1. Bi2 Pb2 Po2 S3 (P-3m1, No. 164): r²SCAN+rVV10 magnetic moment per atom 0.0 μB/atom